We ran DFT-r2SCAN on cubic AlGaAgNi in F-43m and found that its volume is 14.0 Å³/atom.
We ran HISS+SOC on tetragonal Al4IrYSi2 in P4/mmm and found that its volume is 17.5 Å³/atom.
We ran GFN1-xTB (tight binding) on trigonal VTi5CN5 in P3m1 and found that its volume is 8.9 Å³/atom.
We ran PET-MAD-S 1.6 (machine-learned potential) on tetragonal TiHfN in P4/nmm and found that its volume is 13.5 Å³/atom.